With DFT-r2SCAN, we obtain for ruthenium-site molybdenum (MoRu) in ruthenium aluminide [Pm-3m] (remark: not checked against measurements) a formation energy relative to that of Mo's most stable site (extreme Ru-rich limit, where a native defect costs no energy) of 2.60 eV, a formation energy relative to that of Mo's most stable site (extreme Al-rich limit, where a native defect costs no energy) of 0.70 eV and a formation energy relative to that of Mo's most stable site (chemical potentials midway between their two extremes) of 1.65 eV.